{"formula": "LiBH3", "sg": "C2/c", "xc": "r2SCAN meta-GGA", "volume [Å³/atom]": 7.3}
{"formula": "CsPd4CdTe2", "sg": "P4/mmm", "xc": "r2SCAN meta-GGA", "volume [Å³/atom]": 26.3}
{"formula": "NaVO2(OH)2", "sg": "Pc", "xc": "r2SCAN meta-GGA", "volume [Å³/atom]": 10.1}
{"formula": "LaI3 (lanthanum iodide)", "sg": "P6_3/m", "xc": "r2SCAN+rVV10", "volume [Å³/atom]": 39.4}